Calculated properties

compound; symmetry; case; theory; remark; result
WMoRu5Ag; Amm2; +1.6% biaxial strain in the (001) plane; DFT-r2SCAN; -; "lattice constant a 4.453 Å; lattice constant b 5.624 Å; lattice constant c 9.361 Å; density 12.65 g/cm³; mean distance to the nearest neighbour 2.680 Å; shortest distance from Ru to its first shell of neighbours 2.632 Å"
orthorhombic PbIr₂; #62; -; DFT (LDA); -; density of states within about 0.4 eV of the Fermi level 0.648 states/eV per atom
trigonal Ce₂CN₂O₂; #164; -; DFT-r2SCAN; -; net moment 0.3 μB/atom
monoclinic Zn₂SnCaO₄; #10; -; DFT-r2SCAN; -; calculated smallest direct gap 1.124 eV
monoclinic Pd₃IrGe₄; #6; -; SOGGA11; doubtful: it includes the strain energy of another functional's geometry; energy of formation -0.5 eV/atom
monoclinic Ta₂InAlO₈; #8; -; N12; doubtful: it includes the strain energy of another functional's geometry; energy of formation -2.6 eV/atom
3R-TaSe₂; #160; at a pressure of 4 GPa; r2SCAN+D3(BJ); -; "density of states within about 0.2 eV of the Fermi level 0.740 states/eV per atom; mean Fermi velocity 2.945 10⁵ m/s"
trigonal WZrCaO₆; #149; -; DFT-PBEsol; -; "mean electronic relative permittivity 4.490; long-wavelength refractive index (mean over directions) 2.119; birefringence (extraordinary less ordinary index) -0.366"